{"compound": "Hf2TiSnTe6S2", "space_group": "P2/m", "method": "rev-vdW-DF2", "V/N [Å3/atom]": 29}